Calculated properties

r2SCAN+rVV10 predicts that initially bare Ru(0001), after adsorbing 4.0 N per nm² (0.76 nm² cell) (remark: from a provisional projection) has an avg. ICOHP (Ru–Ru back bonds, intact), before modification, surface Ru binding 1 added N of -1.57 eV and a final-state average ICOHP of the unbroken back bonds to Ru of surface Ru atoms having 1 added N neighbors of -1.43 eV.
r2SCAN+rVV10 predicts that initially bare RuAl(110), after adsorbing 8.0 O per nm² (1.00 nm² cell) (remark: a rebuilt layer, which a real surface needn't reach; from a provisional projection; r2SCAN+rVV10's magnetism here may be an artefact) has a pre-modification mean ICOHP of the back bonds to Ru that survive, at surface Al that becomes bonded to 2 added O of -1.80 eV and a final-state average ICOHP of the unbroken back bonds to Ru of surface Al atoms having 2 added O neighbours of -1.66 eV.